First-principles data

compound  system  theory  remark  desorption energy of the gaseous product [eV]
a-SiO2 surface, F surface density 4.1 nm⁻²  etch step (*O)SiF3 + CF3(g) → *OCF3 + SiF3(g) (CF3• breaking the last Si-O back bond, from the O side; once the site has reacted with 1 HF), Si site with initial d(Si–F) = 1.56, 1.56, 1.57 Å and d(Si–O) = 1.60 Å, 1.45 nm² supercell  RPBE//r2SCAN+rVV10  not checked against measurements; includes a rearrangement after desorption; one patch of a glass that a learned potential made; one site of one small amorphous model; the surface is metastable, as it has a lower form  -0.72
Ge(100)-(2×1), with one Br on each dimer atom  etch step (*Ge)2GeBr2 → the surface without it + GeBr2(g) (GeBr2 leaving; once the site has reacted with 1 Br2), 1.28 nm² cell  HSE06-D3(BJ)//r2SCAN+rVV10  r2SCAN+rVV10 missed its lab check on desorption; includes the strain of a crowded layer; one ligand starts as a bridge to another atom; other bonds change too  0.50
Si(110) surface with each topmost Si atom bonded to one F atom  etch step (*Si)(*SiF)2SiF + H2O(g) → (*Si)(*SiF)2Si(OH) + HF(g) (H2O replacing F), lateral cell size: 1.25 nm²  RPBE//r2SCAN+rVV10  not checked against measurements; includes a rearrangement after desorption  -0.79